{"compound": "diamond cubic Si", "system": "Ca(i) defect, charge +1, spin 1/2, about C3v symmetry, nucleus: Ca with 10 Si at 2.55 to 2.83 Å, part of the defect and with the most spin", "method": "HSE06 hybrid DFT", "remark": "probably depends on the cell's size", "eQV_zz/h for ⁴³Ca [MHz]": 0.34, "EFG asymmetry parameter η": 0.00, "N↑ − N↓ in the atom's Voronoi cell [electrons]": 0.072, "PAW-sphere s spin population of the atom [electrons]": 0.002, "integrated d spin density inside the atomic PAW sphere [electrons]": 0.047}